According to EAM (force field), Fe3CoPt3Ni5 (#47) (shear strain of +0.75% between the [001] and [100] directions) has a ΔE vs. the undeformed cell of 0.204 meV atom⁻¹ and a shear stress component of 0.744 GPa.
At the MACE-MPA-0 (machine-learned potential) level, WMo2 (#69) (-1% uniaxial deformation along [010]) shows a ΔE vs. the undeformed cell of 1.599 meV atom⁻¹ and a uniaxial normal stress (compression negative) of -3.257 GPa.
According to DFT (PBE), GaAl3O6 (#146) (-2% uniaxial deformation along [0001]) has a ΔE vs. the undeformed cell of 4.423 meV atom⁻¹ and a uniaxial normal stress (compression negative) of -7.487 GPa.
According to MACE-MPA-0 (machine-learned potential), HfZrGe2O8 (#12) (+1% uniaxial deformation along [010]) has a ΔE vs. the undeformed cell of 0.985 meV atom⁻¹ and a uniaxial normal stress (compression negative) of 2.753 GPa.
At the PET-MAD-S 1.6+D3(BJ) (machine-learned potential) level, In2Ga2SSe3 (P3m1) (+2% biaxial strain in the (0001) plane, other dimensions held) shows a ΔE vs. the undeformed cell of 6.696 meV atom⁻¹ and a mean in-plane stress σ∥ (positive = tensile) of 1.967 GPa.
According to GFN1-xTB (tight binding), SiSn (#44) (+1% uniaxial deformation along [100]) has a ΔE vs. the undeformed cell of 0.626 meV atom⁻¹ and a uniaxial normal stress (compression negative) of 0.736 GPa.
At the DFT (PBEsol) level, BaPbSn2O6 (#123) (-0.5% uniaxial deformation along [100]) shows a ΔE vs. the undeformed cell of 0.301 meV atom⁻¹ and a uniaxial normal stress (compression negative) of -1.208 GPa.
According to PET-OMat-S (machine-learned potential), GaAlAs2 (#8) (+2% biaxial strain parallel to (001)) has a ΔE vs. the undeformed cell of 7.184 meV atom⁻¹ and a mean in-plane stress σ∥ (positive = tensile) of 2.357 GPa.
According to PET-MAD-S 1.6+D3(BJ) (machine-learned potential), a two-dimensional (2D) nanosheet of W2SSe3 (uniaxial strain of +1.6% in the sheet plane, transverse to the shortest primitive vector) has a ΔE vs. the undeformed cell of 2.859 meV atom⁻¹ and a uniaxial membrane stress (negative in compression) of 1.829 N/m.
According to DFT (PBEsol), K3NbO8 (#121) (+1% biaxial strain parallel to (110)) has a ΔE vs. the undeformed cell of 0.139 meV atom⁻¹ and a mean in-plane stress σ∥ (positive = tensile) of 0.395 GPa.
At the PET-OMat-S (machine-learned potential) level, Pd2Si (#225) (+0.5% biaxial strain parallel to (001)) shows a ΔE vs. the undeformed cell of 0.329 meV atom⁻¹ and a mean in-plane stress σ∥ (positive = tensile) of 0.716 GPa.
At the MACE-MPA-0 (machine-learned potential) level, Ti2IrPdSi4 (#6) (+3% biaxial strain parallel to (001)) shows a ΔE vs. the undeformed cell of 12.24 meV atom⁻¹ and a mean in-plane stress σ∥ (positive = tensile) of 4.438 GPa.